Computed values

compound  space group  experiment  theory  result
triclinic PdMo7Se16  P1  -  HSE06  theoretical band gap 0.7 eV
chalcopyrite copper gallium sulfide(102)  I-42d  -  r2SCAN  surface energy 0.6 J/m²
chalcopyrite CaGeN2  -  -  r2SCAN+rVV10  density 4.50 g/cm³; energy above competing phases -142 meV/atom; cohesive energy 4.83 eV/atom
Ba8CaZn7As8F8  I-4m2  -  PBEsol  energy of formation -1.9 eV per atom
orthorhombic BaTa6O16  Amm2  -  the study of doping limits (r2SCAN, against HSE06's band edges)  n-type doping limit below the conduction-band bottom 0.48 eV; p-type doping limit above the valence-band top 1.42 eV
zinc-blende MgSe  F-43m  -  perturbation theory for the dielectric response (r2SCAN)  electronic permittivity behind the polarons 4.24
monoclinic As2Se3 (arsenic triselenide)  C2/m  As2Se3 (phase not stated): electronic permittivity 8.8 (along c, 300 K)  r2SCAN  electronic permittivity by r2SCAN 17.48
monoclinic Ag2In2TeSe3  C2  -  r2SCAN+rVV10  bulk modulus 51 GPa